First-principles data

crystal & space group & case & functional & avg. 1NN radial relaxation around the defect (+ outward, − inward) [Å] & maximum atomic displacement in the host lattice [Å] \\
\hline
FeNi$_9$Zn$_2$ & P4/mmm & point defect Fe$_{\mathrm{Zn}}$[0], periodic cell with 48 atoms & DFT (r2SCAN) & -0.016 & 0.021 \\